Simulation summary

PBEsol on rescaled r2SCAN geometries run on hexagonal WC [No. 187], freestanding 0.71 nm thick membrane with (0001) surface orientation, made, conduction along [11-20] at 300 K, ordered array of 6.8 hydrogen adatoms per nm² on the upper face of 5 atomic layers ending in tungsten on both sides (remark: not checked against measurements) finished: ballistic electrical conductance per unit width with a rigid -0.2 eV shift of the Fermi level = 5.87 G₀/nm, ballistic electrical conductance per unit width with a rigid -0.1 eV shift of the Fermi level = 6.35 G₀/nm, ballistic electrical conductance per unit width with a rigid +0.1 eV shift of the Fermi level = 6.58 G₀/nm, ballistic electrical conductance per unit width with a rigid +0.2 eV shift of the Fermi level = 6.31 G₀/nm